1. CdZnGa4O8 (space group F-43m), +2.4% uniaxial strain along [110], other dimensions held: PBEsol mean electron mass 0.20 electron masses
2. monoclinic ordered Mg₀.₅Cd₀.₂₅Zn₀.₂₅O (space group No. 6), (001) biaxial strain, ε_∥ = +1.6%, ε_⊥ = 0: PBE mean electron mass 0.24 electron masses
3. MgGeAs2 (space group I-42d), on the lattice of MgSiAs2: WC mean electron mass 0.08 electron masses
4. tetragonal AuBr (space group No. 141): r²SCAN mean electron mass 0.83 electron masses
5. Mg3Zn5S4Se4 (space group Pm), +1.5% uniaxial strain along [010], other dimensions held: PBEsol mean electron mass 0.15 electron masses
6. rhombohedral ordered K₀.₅Li₀.₅Br₀.₅I₀.₅ (space group No. 160), under an applied pressure of 1.5 GPa: PBE mean electron mass 0.36 electron masses
7. 4H-BaMnO3 (space group P63/mmc), +3% biaxial strain in the (11-20) plane: PBEsol (remark: not the ground state) mean electron mass 0.71 electron masses
8. rhombohedral AgLi₄Cl₅ (space group No. 166), +2% strain along the [112̄0] axis, no transverse cell relaxation: PBE mean electron mass 0.70 electron masses
9. rhombohedral PbCs₄Cl₆ (space group No. 167), ε_biax = -0.8% in the (112̄0) plane: PBE mean electron mass 1.19 electron masses
10. ordered Sn₀.₃₇₅Ge₀.₆₂₅S₀.₃₇₅Se₀.₆₂₅, nanosheet: r2SCAN+rVV10 mean electron mass 0.33 electron masses
11. tetragonal Hf₂PbBa₃O₉ (space group No. 123): r²SCAN mean electron mass 0.35 electron masses
12. rhombohedral Sc₂LaBO₆ (space group No. 155): PBE (remark: doubtful) mean electron mass 2.93 electron masses
13. tetragonal TaAlPb₂O₆ (space group No. 123): r²SCAN (remark: doubtful) mean electron mass 0.44 electron masses
14. rhombohedral InSbSe₂Te (space group No. 160): PBE+D3(BJ) (remark: doubtful: the gap is so narrow that the bands may be inverted) mean electron mass 0.20 electron masses
15. AlInGa4P4As2 (space group Cm), -1% biaxial strain in the (100) plane: PBEsol (remark: doubtful) mean electron mass 0.28 electron masses
16. monoclinic Ge₂SeSO₆ (space group No. 6): PBEsol mean electron mass 0.67 electron masses